Calculated properties

* InS [C2/m], +1% biaxial strain in the (001) plane: revPBE+D3(BJ) lowest optical phonon at the zone centre (negative if imaginary) 43.70 cm⁻¹
* WMo3N4 [C2/m, #12]: PET-OMAD-S (machine-learned potential) bulk modulus 348 GPa
* GaSBr, sheet, +1% biaxial strain in its plane: PBE0@PBE electron affinity 4.23 eV
* TaNbV2N4 [Pmm2, #25], +2% equibiaxial strain in (001): PBEsol volume 9.9 Å³ per atom
* MoReC2S2 [P2/m]: LDA (VWN) density of states within about 0.2 eV of the Fermi level 0.372 states/eV per atom
* Mn5Sb3O14 [P31m, #157]: PBE+U formation energy -1.59 eV per atom
* Zr3TiN4 [P4/mmm, #123], +1.5% equibiaxial strain in (001): LAK density of states within about 0.2 eV of the Fermi level 0.376 states/eV per atom
* Ba2TiRuO6 [P4/mmm, #123]: LDA bulk modulus 204 GPa
* Cd3ZnSe4 [P3m1, #156], +3% [11-20]/[1-100] shear strain: WC hole mass (harmonic mean over directions) 0.198 m_e, energy relative to the unstrained cell 1.009 meV/atom, shear stress 0.421 GPa
* LuYZrTa [Pmm2, #25], -0.75% equibiaxial strain in (001): revTPSS computed band gap 0.00 eV
* In2CTe [R3m, #160], +1% equibiaxial strain in (0001): PBEsol+D3(BJ) density of states within about 0.2 eV of the Fermi level 0.016 states/eV per atom
* PbCaSn2O6 [I-42m, #121]: PBE (remark: doubtful) hole mass (harmonic mean over directions) 1.376 m_e
* hexagonal mercuric oxide: r²SCAN+D3(BJ) energy relative to the Pnma structure 2.65 meV/atom
* PdBi [P63/mmc, #194]: PBEsol computed band gap 0.00 eV; vs lab value: PdBi (orthorhombic, Cmc21): band gap = 0 eV (a metal, no gap)
* In4AlPSb4 [P4mm, #99], 4 GPa: RPBE density of states within about 0.2 eV of the Fermi level 0.506 states/eV per atom
* In3Ga2AlN6 [P3m1, #156], +4.5% [11-20]/[1-100] shear strain: GFN1-xTB (tight binding) energy relative to the unstrained cell 3.430 meV/atom, shear stress 1.691 GPa
* HfTaV4 [R-3m, #166]: PET-MAD-S 1.6 (machine-learned potential) formation energy -0.03 eV per atom
* rock-salt zirconium nitride, +3% equibiaxial strain in (110): vdW-DF density of states within about 0.2 eV of the Fermi level 0.358 states/eV per atom, mean Fermi velocity 9.363 10⁵ m/s, energy relative to the unstrained cell 29.70 meV/atom, mean in-plane stress, positive in tension 12.09 GPa
* CuIn2Se3Br [P1, #1], uniaxially strained by +2% along [100]: PBE electron effective mass 0.17 electron masses
* BaSr2Ti3O9 [P-3m1], +0.5% biaxial strain in the (0001) plane: r2SCAN (remark: doubtful) hole mass (harmonic mean over directions) 1.173 m_e
* yttrium scandate [R-3c, #167]: PBEsol formation energy -3.57 eV per atom
* AgCuNiSn [Pmm2, #25], uniaxially strained by +1.5% along [001]: PBE longest distance from Cu to its first shell of neighbours 3.079 Å, mean transverse strain -0.487 %
* MgZn3O4 [I-42m], -1.5% biaxial strain in the (100) plane: PBE volume 12.2 Å³ per atom
* SnGe2 [P-6m2, #187], -1% equibiaxial strain in (0001): GFN1-xTB (tight binding) energy relative to the unstrained cell 1.422 meV/atom, mean in-plane stress, positive in tension -0.709 GPa